HfC (hafnium carbide) in Fm-3m, #225, Fe-on-Hf substitution, rich limits from the elemental reference phases or the onset of spontaneous vacancy formation, neglecting secondary compound phases by RPBE on r²SCAN geometries (remark: not checked against measurements) → heat of solution of bulk iron at the Hf-rich limit 3.91 eV, heat of solution of bulk iron at the C-rich limit 2.79 eV